Calculated properties

Within r2SCAN meta-GGA, tin-119 Mössbauer spectra of cubic SnCoFe2 [#216] is found to have a tin isomer shift referenced to SnO2 or CaSnO3 of 1.27 mm/s and an electric quadrupole splitting at the tin nucleus of 0.00 mm/s. rhombohedral GaRh2CoSc4 [#166] was studied in r2SCAN meta-GGA, where its ρ × λ (worst axis) equals 47.5 ×10⁻¹⁶ Ω m².